DFT results

With r2SCAN on r2SCAN+rVV10 geometries, we obtain for Gd-doped 180° (100) domain wall (Gd on the Hf site) in the polar orthorhombic Pca2_1 phase of HfO2 (tetragonal order retained and polar layers in registry across the DW, defect charge -1, site (0, 0, 0) of the nonpolar reference cell, 1 defect/51 Å² of DW) (remark: not checked against measurements; uncorrected for its images' field, which can attract the wall) an abs(E_domain 1 − E_domain 2) of the defect of 0.005 eV. Calculations on Al-doped 180° (100) domain wall (Al on the Hf site) in the polar orthorhombic Pca2_1 phase of HfO2 (tetragonal order retained and polar layers in registry across the DW, defect charge -1, site (0.5, 0, 0.5) of the nonpolar reference cell, 1 defect/51 Å² of DW) with r2SCAN+rVV10 (remark: not checked against measurements; uncorrected for its images' field, which can attract the wall) yield an abs(E_domain 1 − E_domain 2) of the defect of 0.003 eV. Calculations on lanthanum replacing hafnium paired with a vacancy of oxygen at the 180-degree domain wall on (100) in polar orthorhombic (Pca21) Hf0.5Zr0.5O2 (tetragonal distortion pattern reversed, polar layers aligned, cation layers alternating along c, charge state +1, defect pair at (0, 0, 0) and (0.25, -0.25, -0.25) in the nonpolar parent cell, 3-fold coordinated O site, wall area 51 Å² per pair) with HSE06 on r2SCAN+rVV10 geometries (remark: not checked against measurements; the defect partly reverses its neighbours; the defect changes its form as the wall passes; uncorrected for its images' field, which can attract the wall) yield an abs(E_domain 1 − E_domain 2) of the defect of 0.129 eV. With r2SCAN+rVV10, we obtain for a vacancy of O at the 180° domain wall on (100) in polar orthorhombic (Pca21) HfO2 (with the tetragonal pattern kept and the polar layers in register, charge +2, defect at (0.25, 0.25, 0.25) of the non-polar parent's cell, 4-fold O site, one defect per 51 Å² of wall) (remark: not checked against measurements; uncorrected for its images' field, which can attract the wall) an abs(E_domain 1 − E_domain 2) of the defect of 0.017 eV. With r2SCAN+rVV10, we obtain for Y in place of Hf paired with a vacancy of O at the 180° domain wall on (100) in polar orthorhombic (Pca21) Hf0.5Zr0.5O2 (with the tetragonal pattern kept and the polar layers in register, cations ordered in planes that alternate along c, charge +1, defect at (0, 0, 0) and (0.25, -0.25, -0.25) of the non-polar parent's cell, 3-fold O site, one defect per 51 Å² of wall) (remark: not checked against measurements; uncorrected for its images' field, which can attract the wall) an abs(E_domain 1 − E_domain 2) of the defect of 0.245 eV. With LDA on r2SCAN+rVV10 geometries, we obtain for Si in place of Hf paired with a vacancy of O at the 180° domain wall on (010) in polar orthorhombic (Pca21) Hf0.5Zr0.5O2 (with the tetragonal pattern kept and the polar layers in register, cations ordered in planes that alternate along c, charge 0, defect at (0, 0, 0) and (0.25, -0.25, 0.25) of the non-polar parent's cell, 3-fold O site, one defect per 53 Å² of wall) (remark: not checked against measurements; the defect partly reverses its neighbours) an abs(E_domain 1 − E_domain 2) of the defect of 0.362 eV. With LDA on r2SCAN+rVV10 geometries, we obtain for Al in place of Hf at the 180° domain wall on (100) in polar orthorhombic (Pca21) Hf0.5Zr0.5O2 (with the tetragonal pattern reversed and the polar layers in register, cations ordered in planes that alternate along c, charge -1, defect at (0, 0, 0) of the non-polar parent's cell, one defect per 51 Å² of wall) (remark: not checked against measurements; uncorrected for its images' field, which can attract the wall) an abs(E_domain 1 − E_domain 2) of the defect of 0.001 eV. With HSE06 on r2SCAN+rVV10 geometries, we obtain for a vacant O site at the 180° domain wall lying in the (100) plane of the polar o-phase (Pca2₁) of Hf0.5Zr0.5O2 (charge state 0, 3-fold O site, defect position (0.25, 0.75, 0.25) in the cell of the nonpolar parent phase, alternating cation layers along c, tetragonal pattern and polar-layer registry preserved, 1 defect/51 Å² of wall) (remark: not checked against measurements) an abs(E_domain 1 − E_domain 2) of the defect of 0.002 eV. Calculations on Ti-doped 180° (100) domain wall (Ti on the Hf site) in the polar orthorhombic Pca2_1 phase of Hf0.5Zr0.5O2 (with the tetragonal pattern reversed and the polar layers in register, cations ordered in planes that alternate along c, charge 0, defect at (0, 0, 0) of the non-polar parent's cell, one defect per 51 Å² of wall) with LDA on r2SCAN+rVV10 geometries (remark: not checked against measurements) yield an abs(E_domain 1 − E_domain 2) of the defect of 0.002 eV. With r2SCAN+rVV10, we obtain for yttrium substituted for hafnium and complexed with one oxygen vacancy at the head-to-tail 90° (011) domain boundary in orthorhombic HfO2 (space group Pca21) (a twin that exchanges b and c, by the operation (a,c,b), charge +1, defect at (0.5, 0, 0.5) and (0.25, -0.25, 0.75) of the non-polar parent's cell, 3-fold O site, one defect per 74 Å² of wall) (remark: not checked against measurements; the periodic cell distorts the wall's potential step; uncorrected for its images' field, which can attract the wall) an abs(E_domain 1 − E_domain 2) of the defect of 0.099 eV. With r2SCAN+rVV10, we obtain for a vacancy of O at the 180° domain wall on (100) in polar orthorhombic (Pca21) ZrO2 (with the tetragonal pattern reversed and the polar layers in register, charge +2, defect at (0.25, 0.25, 0.25) of the non-polar parent's cell, 4-fold O site, one defect per 51 Å² of wall) (remark: not checked against measurements; uncorrected for its images' field, which can attract the wall) an abs(E_domain 1 − E_domain 2) of the defect of 0.002 eV. With HSE06 on r2SCAN+rVV10 geometries, we obtain for N-doped 180° (010) domain wall (N on the O site) in the polar orthorhombic Pca2_1 phase of HfO2 (with the tetragonal pattern kept and the polar layers in register, at -1% biaxial strain across the polar axis, charge -1, defect at (0.25, 0.75, 0.25) of the non-polar parent's cell, 3-fold O site, one defect per 53 Å² of wall) (remark: not checked against measurements; uncorrected for its images' field, which can attract the wall) an abs(E_domain 1 − E_domain 2) of the defect of 0.001 eV. Calculations on N-doped 180° (010) domain wall (N on the O site) in the polar orthorhombic Pca2_1 phase of Hf0.5Zr0.5O2 (with the tetragonal pattern kept and the polar layers in register, cations ordered in planes that alternate along c, at +1% biaxial strain across the polar axis, charge -1, defect at (0.25, 0.75, 0.25) of the non-polar parent's cell, 3-fold O site, one defect per 53 Å² of wall) with PBEsol on r2SCAN+rVV10 geometries (remark: not checked against measurements; uncorrected for its images' field, which can attract the wall) yield an abs(E_domain 1 − E_domain 2) of the defect of 0.015 eV. With r2SCAN+rVV10, we obtain for La in place of Hf paired with a vacancy of O at the 180° domain wall on (100) in polar orthorhombic (Pca21) HfO2 (with the tetragonal pattern reversed and the polar layers in register, charge +1, defect at (0, 0, 0) and (0.25, -0.25, 0.25) of the non-polar parent's cell, 3-fold O site, one defect per 51 Å² of wall) (remark: not checked against measurements; the defect's form is only metastable; uncorrected for its images' field, which can attract the wall) an abs(E_domain 1 − E_domain 2) of the defect of 0.012 eV.